LDA gives tetragonal ordered Sr₀.₂₅Ca₀.₇₅S (space group #123) (remark: doubtful: it includes the strain energy of another functional's geometry) a formation energy per atom of -2.30 eV per atom.
PBEsol gives tetragonal Ti₃MoGa₂ intermetallic (space group #123) (remark: doubtful) a Drude plasma energy ħω_p along the c axis of 1.809 eV.
r2SCAN gives rhombohedral Ca₂Pt₃Cu intermetallic (space group #166) a computed bandgap energy of 0.00 eV.
HSE06 predicts that AuLiCu2 (space group P4/mmm) has a compression modulus of 94 GPa.
AM05 gives chalcopyrite AgInSe2 (space group I-42d) (+1.5% biaxial strain in the (110) plane, other dimensions held) a strain energy of 4.150 meV/atom and an average in-plane stress (tensile positive) of 1.591 GPa.
PET-OMAD-S (machine-learned potential) predicts that orthorhombic Li₂BaGeSe₂S₂ (space group #42) has a compression modulus of 37 GPa.
optPBE-vdW gives BaMgAu2Zn (space group F222) a DOS within ~0.4 eV of EF of 0.451 states/eV per atom.
SevenNet-0 (machine-learned potential) gives orthorhombic vanadium ruthenium iridium oxide (VRuIr₂O₈) (space group #71) a mean atomic volume of 10.8 Å³ per atom.
r2SCAN predicts that tetragonal ordered HfSb₀.₂₅As₀.₇₅Bi (space group #107) has a mean atomic volume of 24.5 Å³ per atom.
r2SCAN gives cubic RhCuAl₆ intermetallic (space group #225) a mean atomic volume of 14.5 Å³ per atom.
OFR2 predicts that tetragonal Sr₂CuO₂Se (space group #123) has a mean atomic volume of 17.4 Å³ per atom.
PET-OMat-S (machine-learned potential) predicts that LaSc2In3Te6 (space group Cm) has a mean atomic volume of 33.7 Å³ per atom.